| formula | space group | theory | remark | formation energy [eV per atom] |
|---|---|---|---|---|
| BaRu₂C₂ | #139 | HSE06 | - | 0.04 |
| NaFeS₃ | #148 | HSE06 | - | -0.17 |
| A15 Mo₃Sn | - | r2SCAN-L | - | 0.07 |
| In₄N₂PAs | #156 | PBEsol | - | 0.09 |
| CaZrSe₂ | #194 | MS1 | - | -1.59 |
| LaAuSi | #51 | PET-OMAD-S (machine-learned potential) | - | -0.83 |
| Cs₂Li₄Br₅Cl | #121 | r2SCAN | - | -1.96 |
| ordered Sc₃Al₀.₅Ga₀.₅N | #225 | rMS-RPBEl | - | -1.06 |
| CaCu2As2 | I4/mmm | HSE06 | doubtful: it includes the strain energy of another functional's geometry | -0.56 |
| TiMo₂ | #63 | PET-OMAD-S (machine-learned potential) | - | -0.13 |
| CaAgSbO₄ | #82 | RPA@r2SCAN | doubtful: it includes the strain energy of another functional's geometry | -1.58 |
| Sr₂BaAl | #99 | HSE06 | - | -0.06 |
| Ga2Te5 | Cmc21 | PET-MAD-S 1.6+D3(BJ) (machine-learned potential) | - | -0.29 |
| Ga2AlPTe3 | Cm | HSE06 | - | -0.46 |
| YCrF₆ | #225 | PBEsol | - | -3.36 |
| Ti₂WAu | #40 | PET-OMAD-S (machine-learned potential) | - | -0.20 |
| MgRuGa | #63 | PBEsol | - | -0.22 |
| ordered MgZr₀.₅Ti₀.₅ | #99 | r2SCAN+rVV10 | - | 0.02 |
| CaRhSi₃ | #107 | PBEsol | - | -0.69 |
| ordered Cs₀.₅K₀.₅GaS₂ | #97 | r2SCAN-L | - | -1.13 |
| HfTiMnNi | #99 | PET-OMat-S (machine-learned potential) | - | -0.36 |
| Cs3AgBr4 | Pm-3m | PBEsol | - | -1.35 |
| TaRhPb | #216 | PET-OMat-S (machine-learned potential) | - | -0.06 |
| BeCdZn₂Te₄ | #160 | PBEsol | - | -0.34 |